Calculated properties

β-Si3N4, platinum in an interstitial position (Pt_{i}), total magnetic moment 1 μB for q = +1 and 0 μB for q = 0
functional: HISS
mass-weighted structural difference ΔQ = (Σ m_i ΔR_i²)^½ between charge states +1 and 0: 10.04 amu^½ Å
maximum displacement of any atom between the q = +1 and q = 0 geometries: 0.69 Å

CsCl-type IrAl(110) with one Ti adatom per surface cell, lateral cell area of 101 Å²
functional: PBEsol with spin–orbit coupling + Boltzmann transport
remark: the same calculation in r2SCAN missed its lab check on pure metals; a wider cell would probably scatter more
diffuse scattering fraction 1 - p (0 for specular scattering): 0.339
⟨Δρ·d⟩ per surface, average over current directions, thick film: 14.72 μΩ cm nm
excess resistivity × film thickness per surface, thick-film limit, for current flow along [001]: 11.52 μΩ cm nm
excess resistivity × film thickness per surface, thick-film limit, for current flow along [1-10]: 17.82 μΩ cm nm
diffuse scattering cross section per defect: 14.9 Å²
excess ρ·t over the clean surface for a normalized defect density of 1 nm⁻²: 6.45 μΩ cm nm

reaction Co(CO)3(NO)(g) + HCHO(g) → Co(s) + CO2(g) + 3 CO(g) + H2(g) + 1/2 N2(g)
functional: ωB97M-V with measured sublimation enthalpies
remark: this method missed its lab check
Δ_rH(298 K): -3.33 eV

hydroxylated monoclinic ZrO2(-111), with 4.5 bridging OH per nm², reaction O-H* + HfCp(NMe2)3 → O-Hf(C5H5)(NMe2)2* + HNMe2 (HfCp(NMe2)3 = (cyclopentadienyl)tris(dimethylamido)hafnium), 1.33 nm² cell, gas at 10 Pa
functional: transition-state theory on ωB97M-V//r2SCAN+rVV10
remark: r2SCAN+rVV10 missed its lab check on sticking probabilities; a lower, reacted state exists
log10 of the reverse rate constant in s⁻¹ at 250 °C: -14.5
log10 of the reaction probability per surface collision at 250 °C: 0.0

6-layer stack of H-MoTe2 in AbA BcB CaC AbA BcB CaC stacking, anion positions in capital letters, lowest atomic plane first
functional: HSE06 on r2SCAN+rVV10 geometries
remark: not checked against measurements
V_2 − V_1 (mean electrostatic potential at each layer's atoms, layers numbered from the bottom): -43.4 mV
V_3 − V_2 (mean electrostatic potential at each layer's atoms, layers numbered from the bottom): -53.2 mV
V_4 − V_3 (mean electrostatic potential at each layer's atoms, layers numbered from the bottom): -53.4 mV
V_5 − V_4 (mean electrostatic potential at each layer's atoms, layers numbered from the bottom): -53.5 mV
V_6 − V_5 (mean electrostatic potential at each layer's atoms, layers numbered from the bottom): -59.2 mV

antiferrodistortive SrTiO3, complex of the titanium vacancy and the oxygen vacancy (V_{Ti}–V_{O}), charge -2, on the O site with 2 Ti at 1.96 Å and 4 Sr at 2.67 to 2.85 Å, atom: Ti with 5 O at 1.78 to 1.95 Å, 2.1 Å from the defect
functional: r2SCAN ΔSCF
remark: such values missed their lab check, which had only other elements
Ti 2p core-level shift relative to the perfect crystal: -0.29 eV
Ti 2p initial-state CLS vs. defect-free bulk: -0.42 eV
final-state term of the Ti 2p CLS (referenced to the defect-free bulk): 0.13 eV

amorphous Ga-Zn mixed oxide with a molar Ga-to-Zn ratio of 5:1, Ga atom (neighbours O at 1.83, 1.84, 1.85 and 1.91 Å; H at 1.94 Å; nearest metal Zn at 2.90 Å; 1.94 Å from the defect) at interstitial H (charge 0; as H on metal; nearest metals Zn at 1.9 Å, Ga at 1.9 Å, Ga at 2.2 Å, Ga at 2.9 Å and Zn at 2.9 Å)
functional: HSE06 on r2SCAN geometries
remark: a learned potential made the glass; this form is never the stable one in HSE06
N_s↑ − N_s↓ in the atom's PAW sphere: -0.004 electrons
p-orbital spin population in the atom's PAW sphere: 0.002 electrons
on-site d spin population (PAW sphere): 0.015 electrons

Al3V (I4/mmm), 0.2 at.% excess V, D022 structure
functional: r2SCAN + dilute-defect thermodynamics
remark: this method missed its lab check on diffusion in compounds; uses lower magnetic states in which it wasn't relaxed
E_a = E_f + E_m for diffusion along [001] mediated by Al antisite-vacancy pairs at 300 °C, effective value: 10.40 eV
E_a = E_f + E_m for diffusion along [001] mediated by V antisite-vacancy pairs at 300 °C, effective value: 2.74 eV